* tetragonal BaSrCuGaO3Se in P4/nmm: HSE06+D3 formation energy -2.17 eV/atom
* rhombohedral Pb21CoV7O32(PO4)6 in R3: r2SCAN+rVV10 formation energy -2.02 eV/atom
* tetragonal ZnV7O16 in P-4: r2SCAN+U formation energy -2.30 eV/atom
* Mn2Co11Pt7 in P-1: DFT (r2SCAN) formation energy -0.18 eV/atom
* hexagonal Hf5Sn2N4 in P-6m2: DFT (r2SCAN) formation energy -1.40 eV/atom
* tetragonal HgAl2SnSe2S4 in P-4: r2SCAN+rVV10 formation energy -0.73 eV/atom
* orthorhombic TlLuZnS3 in Cmcm: DFT (r2SCAN) formation energy -1.40 eV/atom
* orthorhombic InAsS3 in Cmc21: vdW-DF-cx formation energy -0.38 eV/atom